Computed values

Formula & Space group & System & Functional & Result \\
\hline
ordered Ba$_{0.5}$Sr$_{0.5}$TiO$_{3}$ & P4/mmm & (110)-plane biaxial strain: -1% & PET-MAD-S 1.6 (machine-learned potential) & strain energy 2.923 meV per atom; mean biaxial stress (tension positive) -3.830 GPa \\
PbSn$_{2}$Se$_{3}$ & P$\bar{3}$m1 & ε_[0001] = -4.5%, uniaxial & SevenNet-l3i5 (machine-learned potential) & strain energy 5.917 meV per atom; axial stress under uniaxial loading (tensile positive) -1.413 GPa \\
W2Mo2Se7Te & Pm & +2% biaxial strain in the (001) plane, other dimensions held & GFN1-xTB (tight binding) & strain energy 7.991 meV per atom; mean biaxial stress (tension positive) 3.172 GPa \\
ordered Mo$_{0.5}$W$_{0.5}$S$_{2}$ & - & 2D sheet, +3% in-plane uniaxial strain perpendicular to the shortest lattice vector & PET-OMAD-S+D3(BJ) (machine-learned potential) & strain energy 9.427 meV per atom; uniaxial membrane stress (negative in compression) 3.618 N/m \\
SnGe3SeTe3 & Cm & -1% biaxial strain in the (001) plane & GGA-PBE & strain energy 1.707 meV per atom; mean biaxial stress (tension positive) -0.934 GPa \\
RuCu$_{3}$ & P4/mmm & [110]–[001] shear strain: +3% & PET-OMAD-S (machine-learned potential) & strain energy 3.166 meV per atom; shearing stress (τ) 2.824 GPa \\
low quartz (silicon dioxide) & - & (0001)-plane biaxial strain: -3% & non-SCC DFTB (tight binding) & strain energy 5.602 meV per atom; mean biaxial stress (tension positive) -2.608 GPa \\
Ta$_{5}$Ge$_{3}$ & I4/mcm & ε_[110] = +0.5%, uniaxial & PET-OMat-S (machine-learned potential) & strain energy 0.378 meV per atom; axial stress under uniaxial loading (tensile positive) 1.438 GPa \\